First-principles data

PtAu3 (C2/m), (010) surface, 8.5 Å film by PBEsol → vacuum work function 5.26 eV
Ta2MoCN2(010) (Amm2), t_film = 4.5 Å by PBEsol → vacuum work function 4.43 eV
CoAgAl4(11-20) (R-3m), t_film = 4.1 Å by PBE → vacuum work function 4.01 eV
TaNiB2, (001) film, slab thickness of about 8 Å by PBEsol → vacuum work function 4.94 eV
CoMnAs2 (Pmn21), (100) surface, 5.2 Å film by PBE → vacuum work function 4.55 eV
WMo2Si6, (001) film, film thickness ca. 10 Å, Miller indices {100} in the underlying tetragonal lattice, Ta substitution at the outermost Mo positions by PBEsol → vacuum work function 4.92 eV
OsPt4(10-11) (R-3m), t_film = 7.1 Å by r²SCAN → vacuum work function 5.57 eV
TiCuAl(11-20) (P3m1), t_film = 6.9 Å by PBE → vacuum work function 3.72 eV
Au5Ag(110) (C2/m), t_film = 10.9 Å by PBEsol → vacuum work function 4.96 eV
NiCu5, (010) film, about 11 Å thick, with Au for the outermost Cu by PW91 → vacuum work function 5.11 eV
TiP-type ZrAs(11-20), t_film = 5.7 Å by r²SCAN → vacuum work function 3.95 eV
FeB-type YNi(001), t_film = 8.2 Å by PBEsol → vacuum work function 3.18 eV
W2MoSi6(001) (Fmmm), t_film = 13.6 Å by rev-vdW-DF2 → vacuum work function 4.60 eV
TaN(10-10) (P6_3/mmc), t_film = 5.0 Å by r²SCAN+rVV10 → vacuum work function 4.54 eV; vs expt.: TaN (phase not stated): work function = 4.3 eV (film, approximate, gate metal)
Mg2AgSn2(001) (I4_1/amd), t_film = 5.2 Å by PBEsol → vacuum work function 4.03 eV
Heusler FeCo2In(110), t_film = 8.3 Å by PBEsol → vacuum work function 4.65 eV